* surface reaction MoOCl4_ad → MoCl4_ad + O_ad on Si-terminated Mo3Si(110) in the presence of 14.8 coadsorbed H per nm², 1.35 nm² cell: harmonic transition-state theory on RPBE//rev-vdW-DF2 (remark: the saddle has no imaginary mode on a rigid slab; the layer rearranges into a higher form than its reference, and a lower one may exist; any barrier to entering the layer is left out; the saddle is mainly another motion than the bond's breaking; may be too fast, as any rise to the separated fragments isn't counted) log10 of the probability of reaction per impinging gas molecule at 300 °C, provided the layer does not block it -4.8